Q: What does HSE06 give for GaCs6Sb3(001) in P21/m (top layer Cs, then Cs and Sb, from the bulk band edges)?
A: The conduction band minimum below the vacuum level is 0.78 eV.

Q: What does HSE06 give for Y3LaSe6(30-1) in P21/m (top layer Se, then 2 Se, from the bulk band edges)?
A: The conduction band minimum below the vacuum level is 4.79 eV.

Q: What does HSE06 give for Ba2SiTe4(10-1) in P21/m (top layer Ba, then Te, from the bulk band edges)?
A: The conduction band minimum below the vacuum level is 2.59 eV.

Q: What does HSE06 give for CrBiO3(100) in Pnma (top layer 2 O, then Bi, from the bulk band edges)?
A: The conduction band minimum below the vacuum level is 2.53 eV.

Q: What does HSE06 give for w-BAs(11-20) (top layer BAs, then BAs, from the bulk band edges)?
A: The conduction band minimum below the vacuum level is 3.13 eV.

Q: What does r2SCAN+U give for monoclinic MnNiLa2O6(111) (top layer 2 O, then 2 O and O, from the bulk band edges)?
A: The conduction band minimum below the vacuum level is 4.26 eV.

Task: estimate the HSE06 result for SrGe2B2O8(001) in Pnma (top layer SrO3, then 2 B, from the bulk band edges).
Answer: conduction band minimum below the vacuum level 2.15 eV

Task: estimate the HSE06 result for orthorhombic perovskite CdKF3(010) (top layer KF, then F, from the bulk band edges).
Answer: conduction band minimum below the vacuum level 1.86 eV